Simulation summary

Task: estimate the PBEsol ΔSCF on r2SCAN+rVV10 geometries result for a surface Ir atom (bonded to 9 Ir, and to 2 C of the adsorbate; 1.0 Å below the adsorbate-free surface's top heavy atom) beside intact adsorbed hexafluorobutadiene on Ir(111) surface with a 1/4 ML (2×2) oxygen overlayer in fcc hollow sites (0.98 nm⁻² coverage) (remark: its lab check passed, but had no case like this; at best metastable, as a reacted form is lower; a bond of the surface opens).
Answer: Ir 4f7/2 binding energy (referenced to the Fermi level, calibrated to one measured line) 60.78 eV and ΔBE(Ir 4f7/2) vs. the substrate peak -0.03 eV